* defect chalcopyrite Ga₂ZnS₄: an optimally tuned hybrid (PBE-based) tuned share of exact exchange at short range 29.3 %, spread of the Wannier function that it's tuned on 2.06 Å²
* wurtzite MgTe: HSE computed least direct gap 3.38 eV, computed band gap with spin-orbit coupling 3.09 eV [measured: band gap = 3.49 eV (β, wurtzite, direct)]
* cubic ScBaO₃ (space group No. 221): GGA-PBEsol density 5.37 g/cm³, energy above competing phases 99 meV/atom, states at Fermi level 0.73 per eV per atom
* cubic Ag₂₄BiO₃₂P₇ (space group No. 197): r2SCANh density 6.61 g/cm³, energy above competing phases 26 meV/atom
* PbYF5 (space group C2/c): HSE computed least direct gap 6.78 eV
* monoclinic IrSi₇O₁₆ (space group No. 5): r²SCAN (remark: the magnetic order is undecided) magnetic moment 0.12 μB/atom
* hexagonal Al₃BC (space group No. 194): r²SCAN bulk modulus 153 GPa
* tetragonal Zr₃Y₂Si₄ (space group No. 92): r2SCAN+rVV10 formation energy -0.96 eV/atom
* paraguanajuatite (Bi₂Se₃): HSE computed least direct gap 0.82 eV, computed band gap with spin-orbit coupling 0.09 eV [measured: band gap = 0.27 eV (tetradymite, 298 K)]
* monoclinic V₃TiO₉ (space group No. 9): r2SCAN+U energy of a vacancy of O in a face 2.34 eV
* tetragonal ScGeO (space group No. 129), (101) surface: r²SCAN (remark: on (101), next to Ge) barrier to splitting adsorbed H2 in r2SCAN 0.87 eV, barrier to splitting gaseous H2 in r2SCAN 0.76 eV, transition-state energy for splitting H2 in r2SCAN 0.76 eV
* HfTa2C2 (space group Immm), (011) surface: r²SCAN surface energy 2.78 J/m2